Simulation summary

Within a mean-field microkinetic model on rev-vdW-DF2 (worse than guessing on published processes), thermal ALD Mo2N from MoF6 + (CH3)3CNH2 (in that order) on Mo/N-terminated β-Mo2N(001) (doses: 10 Pa for 2 s then 100 Pa for 10 s, with 5 s purges) (remark: this model missed its lab check; the model lacks some of a nitride's states, so a lack of growth may be false; no growth of Mo2N, with solid MoF3 favoured; that may be false, as this functional puts deposition too far uphill) is found to have a net Mo growth per cycle (400 °C) of 0.00 atoms/nm² and a net N growth per cycle (400 °C) of 0.00 atoms/nm².
MoSi2 deposited by thermal ALD (MoO2Cl2 pulse, then Si2Cl6 pulse, then H2 pulse) on Mo/Si-terminated tetragonal MoSi2(110) (doses: 10 Pa for 2 s then 100 Pa for 10 s then 100 Pa for 10 s, with 5 s purges) was studied in a mean-field microkinetic model on rev-vdW-DF2 (worse than guessing on published processes) (remark: this model missed its lab check; some by-products' volatility is assumed; self-limited growth, with solid SiO2 favoured; the amount may depend on the film's assumed reach; the cycles swing, perhaps falsely, and their mean is taken), where its net Mo growth per cycle (400 °C) equals 6.9 atoms/nm² and its net Si growth per cycle (400 °C) equals 11 atoms/nm².
Within a mean-field microkinetic model on rev-vdW-DF2 (worse than guessing on published processes), thermal atomic layer deposition of molybdenum on Mo(321) from Mo(ethylbenzene)2 with HCOOH as the co-reactant (doses: 10 Pa for 2 s then 100 Pa for 10 s, with 5 s purges, PhEt: ethylbenzene) (remark: this model missed its lab check; every site acts as a step edge in the model; the precursor already loosens a ligand as it lands; the model has no sink for the precursor's carbon, so any that stays limits growth; saturation is unsure, as dense layers rebuild the surface; by-products leave only because the model's crowding weakens their binding; self-limited growth) is found to have a net Mo growth per cycle (400 °C) of 3.8 atoms/nm².
Within a mean-field microkinetic model on r2SCAN+rVV10//rev-vdW-DF2 (worse than guessing on published processes), three-step thermal ALD of Mo5Si3 with Mo(CO)6, Si2Cl6 and H2 pulses, in that order, on Si-terminated Mo5Si3(110) (doses: 10 Pa for 2 s then 100 Pa for 10 s then 100 Pa for 10 s, with 5 s purges) (remark: this model missed its lab check; growth from the precursor alone may be false; the model has no sink for the precursor's carbon, so any that stays limits growth; no growth of Mo5Si3; that may be false, as this functional puts deposition too far uphill) is found to have a net Mo growth per cycle (300 °C) of 0.070 atoms/nm² and a net Si growth per cycle (300 °C) of 0.00 atoms/nm².